First-principles data

Compound & System & Method & Remark & Quadrupole coupling constant C$_{Q}$(²⁷Al) [MHz] \\
\hline
alpha-alumina & defect pair of a C-on-O substitution and a N-on-O substitution, charge +1, spin 1, about C1 symmetry, nucleus: Al with 4 O at 1.75 to 2.18 Å, 1 N at 1.90 Å and 1 C at 2.02 Å, 2.02 Å from the atom with the most spin & PBEsol on HSE06 geometries & the ground state is unsure; the sign means little, as η is near 1 & -8.30 \\